First-principles data

wurtzite AlN (P63mc), Li on Al's site next to Zn on Al's site, charge -1, spin 1, about Cs symmetry, nucleus: N with 2 Al at 1.86 Å, 1 Zn at 1.98 Å and 1 Li at 2.15 Å, 3.49 Å from the atom with the most spin / r2SCAN on HSE06 geometries / C_Q(¹⁴N) 4.94 MHz / Voronoi atomic spin population ρ 0.688 electrons
BN (F-43m), C-on-B substitution adjacent to a Mg-on-B substitution, charge +1, spin 1/2, about Cs symmetry, nucleus: N with 4 B at 1.55 to 1.57 Å, 2.33 Å from the atom with the most spin / r2SCAN on HSE06 geometries / C_Q(¹⁴N) 0.44 MHz / Voronoi atomic spin population ρ 0.057 electrons
wurtzite GaN, Rh at an interstitial site, charge 0, spin 1/2, about C1 symmetry, nucleus: N with 3 Ga at 1.85 to 2.10 Å and 1 Rh at 1.92 Å, 1.92 Å from the atom with the most spin / r2SCAN on HSE06 geometries (remark: the sign means little, as η is near 1) / C_Q(¹⁴N) -0.99 MHz
sapphire (Al2O3), N-on-O substitution adjacent to a Zn-on-Al substitution, charge 0, spin 1, about C1 symmetry, nucleus: N with 3 Al at 1.90 to 2.23 Å and 1 Zn at 2.28 Å, part of the defect and with the most spin / r2SCAN on HSE06 geometries / C_Q(¹⁴N) -5.86 MHz / Voronoi atomic spin population ρ 1.480 electrons
β-Si3N4 (P63/m), B-on-Si substitution adjacent to a Ti-on-Si substitution, charge 0, spin 1/2, about Cs symmetry, nucleus: N with 3 Si at 1.74 to 1.75 Å, 2.82 Å from the atom with the most spin, mean of 2 alike / r2SCAN on HSE06 geometries / C_Q(¹⁴N) -1.44 MHz / Voronoi atomic spin population ρ 0.088 electrons